Calculated properties

Q: What does transition-state theory on HSE06-D3(BJ)//r²SCAN+rVV10 with a CCSD(T) cluster correction give for the etch step (*O)2SiF2 + Cl(g) → (*O)SiClF2 + *O• (Cl• breaking the Si-O back bond, from the Si side; once the site has reacted with 1 HF) on crystalline SiO2 in the α-cristobalite form, (101) face, with 4.9 F atoms/nm² (simulation cell with a 1.63 nm² cross-section parallel to the surface) (remark: this method missed its lab check on barriers; semilocal DFT tends to lower or remove radicals' barriers; without the halogen atom's spin-orbit coupling)?
A: The log10(rate/s⁻¹) per free site, from the gas at 1 Torr and 25 °C is -28.1, the log10(rate/s⁻¹) per free site, from the gas at 1 Torr and 250 °C is -14.1 and the log10(rate/s⁻¹) per free site, from the gas at 1 Torr and 600 °C is -6.6.